First-principles data

crystal  system  method  remark  reaction energy to the separated products [eV]
bare Cu(111)  reaction C8H17S* → C8H16 + SH* at a full inhibitor layer of 1-octanethiol (bound by OctSH → C8H17S* + ½ H2; 6.1 per nm²), 1.48 nm² cell  rev-vdW-DF2//r²SCAN+rVV10  r2SCAN+rVV10 missed its lab check on layers' densities and losses  1.90